We ran r²SCAN+rVV10 on Hf0.5Zr0.5O2 in the polar orthorhombic Pca2_1 structure with Y replacing 3.12% and Gd replacing 3.12% of the cations, charge-balanced by vacancies on 1.56% of the O sites (no applied stress, one quasirandom Hf15Zr15YGdO63 supercell, single-domain homogeneous reversal by way of the T phase (P4_2/nmc)) (remark: this method missed its lab check; real films switch at far lower fields) and found that its Ec (intrinsic, max. path slope, forward) is 11.0 MV/cm and its intrinsic coercive field for backward switching, from the steepest slope of the energy path is 8.4 MV/cm.

We ran HSE06 (partly with r²SCAN force constants) + T-matrix and Boltzmann transport on H on C's site in C (Fd-3m) (neutral, 1 unpaired electron, H relaxed off the site, 1e20 defects/cm³) (remark: the same calculation in r2SCAN missed its lab check; leaves out scattering by the defect's spin or reorientation; from a small supercell, whose images affect the defect strongly) and found that its mode-averaged phonon-defect scattering rate at 4 THz with only the interatomic force constants (IFCs) perturbed is 0.59 ns⁻¹, its mode-averaged phonon-defect scattering rate at 6 THz with only the interatomic force constants (IFCs) perturbed is 3.9 ns⁻¹, its mode-averaged phonon-defect scattering rate at 8 THz with only the interatomic force constants (IFCs) perturbed is 38 ns⁻¹, its mode-averaged phonon-defect scattering rate at 12 THz with only the interatomic force constants (IFCs) perturbed is 110 ns⁻¹, its mode-averaged phonon-defect scattering rate at 16 THz with only the interatomic force constants (IFCs) perturbed is 160 ns⁻¹ and its mode-averaged phonon-defect scattering rate at 24 THz with only the interatomic force constants (IFCs) perturbed is 110 ns⁻¹.

When an extra Ge atom in fluorosilicate glass (SiOF) with 7% F (charge +1, Fermi level at mid-gap, mean over cells' lowest sites) is calculated with r2SCAN (remark: not checked against measurements; the glass is a bond-switching model), the solution energy with bulk germanium as the reference state is 3.02 eV and the formation energy with μ_Ge set to the energy of an isolated Ge atom is -0.85 eV.

We ran r²SCAN+rVV10 on a free-standing (101) film of 8 cation layers cut from polar orthorhombic (Pca21) HfO2 (polar axis c, with 1 × (O replaced by N on the positive face and O replaced by F on the negative face) per 36 Å² cell) (remark: not checked against measurements) and found that its average cation Bader charge in cation layer 1 (counted from the positive polar surface) is 2.52 e, its average cation Bader charge in cation layer 2 (counted from the positive polar surface) is 2.60 e, its average cation Bader charge in cation layer 3 (counted from the positive polar surface) is 2.64 e, its average cation Bader charge in cation layer 4 (counted from the positive polar surface) is 2.66 e, its average cation Bader charge in cation layer 5 (counted from the positive polar surface) is 2.66 e and its average cation Bader charge in cation layer 6 (counted from the positive polar surface) is 2.66 e.

When the surface reaction SiI3N(C(CH3)(NCH3))(CH3)(ads) → Me-amd(ads) + SiI3(ads) on NiSi(111) (Ni/Si termination) (Me-amd: N,N'-dimethylacetamidinate) is calculated with harmonic transition-state theory on rev-vdW-DF2 (remark: this method missed its lab check on barriers; a lower, chelated state may have been missed; a lower path, on which other bonds change too, may exist; only an estimate, as no saddle converged), the 200 °C forward rate constant, log10(k/s⁻¹) is 4.8, the 300 °C forward rate constant, log10(k/s⁻¹) is 6.2 and the 400 °C forward rate constant, log10(k/s⁻¹) is 7.1.

We ran harmonic transition-state theory on optB88-vdW//rev-vdW-DF2 on the reaction CHC* → C2* + H* on Hf/N-terminated HfN(100) (remark: the same calculation in rev-vdW-DF2 missed its lab check on barriers; the program warned about an electronic state) and found that its 200 °C forward rate constant, log10(k/s⁻¹) is -1.8, its 300 °C forward rate constant, log10(k/s⁻¹) is 0.8, its 400 °C forward rate constant, log10(k/s⁻¹) is 2.6 and its base-10 logarithm of the per-site reverse rate constant in s⁻¹ at 300 °C and unit coverages is 2.1.

We ran rev-vdW-DF2//r²SCAN+rVV10 on the reaction Ru(dmbd)(CO)3 → Ru(dmbd)(CO)2* + CO (Ru(dmbd)(CO)3 = tricarbonyl(2,3-dimethylbutadiene)ruthenium) on Si(100)-(2×1), with one H on each dimer atom (1.18 nm² cell) (remark: not checked against measurements) and found that its ΔEr for forming the adsorbed products from the non-interacting reactants is 0.37 eV, its ΔEr for non-interacting reactants going to non-interacting products is 0.54 eV and its by-product desorption energy is 0.17 eV.

We ran HSE06 ΔSCF on r²SCAN geometries on a complex of Al incorporated on the Sn sublattice and Nb incorporated on the Sn sublattice (AlSn–NbSn) in tetragonal rutile SnO2 (charge 0, atom: Al with 6 O at 1.91 to 2.09 Å, part of the defect) (remark: such values missed their lab check, which had only other elements) and found that its Al 2p BE shift referenced to the aluminum-on-tin defect with charge -1 is 0.76 eV.

When O_ads on the S surface of free-standing monolayer 2H-MoSSe (Janus) is calculated with rev-vdW-DF2 (remark: not checked against measurements), the neutral defect formation energy referenced to O2 gas is -0.58 eV.

We ran PBEsol ΔSCF on r²SCAN geometries on Sn incorporated on the Ga sublattice (SnGa) in GaAs (charge +1, atom: Ga with 4 As at 2.44 to 2.47 Å, 4.1 Å from the defect) (remark: such values missed their lab check, which had only other elements; one k-point can split like atoms by about 0.3 eV) and found that its change in gallium 2p binding energy from its perfect-crystal value is 0.25 eV.

When As incorporated on the O sublattice (AsO) in rhombohedral ZnInGaO4 (R3m) (at the 3a Wyckoff position with 1 Ga + 3 Zn neighbours, average distance 1.98 Å) is calculated with DD-RSH-CAM (remark: this method missed its lab check on levels), the emission bandwidth at 300 K for hole capture by a center of charge -1 is 0.54 eV.

When an O vacancy in amorphous In-Ga-Zn oxide (In:Ga:Zn = 1:1:2) (mean over sites, Fermi level at the conduction band minimum, against ½O2) is calculated with r2SCAN (remark: a learned potential made the glass; not checked against measurements; some of its traps are shallow in r2SCAN, and may ionise in a larger cell), the E^f (q = 0) is 3.64 eV.